{"compound": "H/Si(110) (H-capped everywhere but the reacting site)", "system": "band of the bend of SiH bonded to three Si (the lower in wavenumber of 2 such; 2 modes per cell) at the reacting site after the step Si2H6(g) → SiH3* + SiH3* (at two bonded surface atoms (bare Ge and bare Ge)), simulation cell of 1.3 nm²", "method": "PBEsol", "remark": "not checked against measurements; the product may have lower forms", "out-of-plane IR intensity per cell [km/mol]": 0.7}
{"compound": "OH-terminated α-cristobalite SiO₂(101) with 4.9 single Si-OH groups per nm²", "system": "band of the torsion of OH bonded to Hf (one mode per cell) at the reacting site before the step Hf-O-H* + HfCl4 → Hf-O-HfCl3* + HCl (earlier: HfCl4 binds at O-H and loses Cl as HCl, then H2O replaces the grafted group's Cl with OH, releasing HCl (three times)), simulation cell of 1.6 nm²", "method": "PBEsol", "remark": "not checked against measurements; less sure, as it couples to atoms that were held; rough, from few k-points", "IIR per cell (in-plane, x + y) [km/mol]": 9.0}